Q: What does r2SCAN give for Cu incorporated on the Ti sublattice in TiO2-II (space group Pbcn) (25% Cu substitution)?
A: The M_tot per cell is 1 μB and the maximum local spin moment is 0.597 μB.

Q: What does r2SCAN give for a neutral Sn vacancy in Tl2MnSnTe4 (space group I-42m) (supercell of 32 atoms) (remark: not the ground state)?
A: The M_tot per cell is 16 μB and the maximum local spin moment is 4.470 μB.

Q: What does r2SCAN+rVV10 give for LaNi2GeN (space group C2/c)?
A: The electronic density of states near the Fermi level (within about 0.4 eV) is 0.619 states/eV per atom.

Q: What does WC give for PdNiPtSi2 (space group Pmc21)?
A: The electronic density of states near the Fermi level (within about 0.4 eV) is 0.196 states/eV per atom.

Q: What does HSE06 give for Ti4TaRu3Al2 (110) (space group P4mm) (4.3 Å thick film) (remark: doubtful: it includes the strain energy of another functional's geometry)?
A: The specific surface energy is 2.11 J/m2.

Task: estimate the HSE06 result for a 2D slab of Fe2NiTe2.
Answer: maximum local spin moment 3.089 μB, electronic density of states near the Fermi level (within about 0.4 eV) 0.314 states/eV per atom and spin polarization near E_F -15.42 %

Q: What does HSE06 give for the (001) surface of BiRhO3 (space group Pnma) (8.0 Å film)?
A: The electron affinity is 3.34 eV.

Q: What does HSE06 give for Ca incorporated on the Sr sublattice in Sr2Al3Sn (space group R-3m) (1 in every 8 substituted)?
A: The electronic density of states near the Fermi level (within about 0.4 eV) is 0.329 states/eV per atom.